First-principles data

AM05 gives MoRu2Ni (space group P4/mmm) an electronic density of states near the Fermi level (within about 0.4 eV) of 0.862 states/eV per atom.
MEAM (force field) predicts that the CuPd3(0001) surface (space group P63/mmc, no. 194) (6.7 Å film) has a surface energy per unit area of 1.34 J m-2.
MACE-MPA-0 (machine-learned potential) predicts that the MnTa4(110) surface (space group I4/m, no. 87) (15.3 Å film) has a surface energy per unit area of 2.40 J m-2.
DFT-LDA gives a silicon substitutional on phosphorus in CuNaCsP (space group P21/m, no. 11) (1 in 8) (remark: doubtful: it includes the strain energy of another functional's geometry) a substitution energy of 2.12 eV.
r2SCAN meta-GGA gives a zirconium substitutional on calcium in scheelite-type WCaO4 (25% Zr) a lattice parameter c of 11.02 Å, a mean dopant-site bond length (CN = 8) of 2.247 Å and a per-atom volume change ΔV/V0 of -7.034 %.
r2SCAN meta-GGA gives Y3AcCs4Te8 (space group C2/m, no. 12) a ρ_calc of 5.119 g/cm³, a mean nearest-neighbor separation of 3.318 Å, a lattice parameter along the a axis of 36.60 Å, a b-axis lattice constant of 4.630 Å, a lattice parameter c of 8.028 Å and a conventional unit cell angle β of 102.6 degrees.
HSE06 hybrid DFT gives a cerium substitutional on lanthanum in InRh2La2 (space group P4/mbm, no. 127) (1 in 12) an electronic density of states near the Fermi level (within about 0.4 eV) of 0.485 states/eV per atom.
PET-OMat-S (machine-learned potential) gives BiPu (space group Fm-3m, no. 225) (remark: not the ground state) an E_form of -0.40 eV per atom. Measurements on it find a formation enthalpy of -117 kJ/mol (298 K).
HISS gives Mo2W2NbTa2 (space group Amm2, no. 38) a calculated bandgap energy of 0.00 eV.
HSE06 hybrid DFT predicts that Zn2RuY (space group I4/mmm, no. 139) has a calculated bandgap energy of 0.00 eV.
r2SCAN+rVV10 predicts that Ni3IrSe8 (space group P-3m1, no. 164) has an E_form of -0.35 eV per atom.
DFT (PBEsol) predicts that a neutral vacancy on the arsenic sublattice (site 3 of 4) in In7PAs4Sb2 (space group R3m, no. 160) (42-atom cell, from the pure elements) (remark: doubtful: it relaxed to a cell whose proportions differ from the given one's by over 8%) has an energy of formation of 1.87 eV.